PBE0-D3(BJ)//ωB97X-D3(BJ) gives the gas-phase dissociative ionization e⁻ + HfCl3(OMe) → HfCl3⁺ + OCH3 + 2 e⁻ (remark: not checked against measurements) a thermochemical threshold energy at 0 K of 12.93 eV.
HSE06 predicts that a substitutional nitrogen impurity (N_O) in an amorphous oxide of In and Zn in the atomic ratio 1:3 (O site originally coordinated by three Zn at 1.93, 2.02 and 2.03 Å and one In at 2.11 Å) (remark: a learned potential made the glass; not checked against measurements, and a related check on crystals missed; a single hole may be bound too weakly; one site in one model) has a transition level below conduction band (+1/0) of 0.60 eV, a transition level below conduction band (0/-1) of 0.74 eV, a transition level above valence band (+1/0) of 1.47 eV and a transition level above valence band (0/-1) of 1.33 eV.
LAK on r2SCAN geometries predicts that an O vacancy (charge +1; the missing O was bonded to 2 Ga and 1 Zn; nearest metals Ga at 1.5 Å, Zn at 2.3 Å, Ga at 2.4 Å, Ga at 3.0 Å and Zn at 3.5 Å) in amorphous Ga-Zn oxide (Ga:Zn = 5:1) (remark: not checked against measurements; a learned potential made the glass; this form is never the stable one in HSE06) has a standard deviation of the whole ESR pattern from In, Ga and H hyperfine splittings of 116.5 mT, a standard deviation of the whole ESR pattern from In, Ga and H hyperfine splittings (without the nucleus that adds most) of 2.8 mT and a participation ratio of the spin (as a share of a cell of about 170 atoms) of 0.026.
ωB97M-V//ωB97X-D3(BJ) gives the gas-phase dissociative ionization e⁻ + BCl2(SMe) → BCl2⁺ + SMe + 2 e⁻ (remark: not checked against measurements) a thermochemical threshold energy at 0 K of 11.69 eV.